DFT results

Crystal & Space group & Method & Bulk modulus [GPa] \\
\hline
PdTl2As4Se6S2 & P-1, No. 2 & r2SCAN+rVV10 & 24 \\
SnScSe3 & P-31m, No. 162 & r2SCAN+rVV10 & 29 \\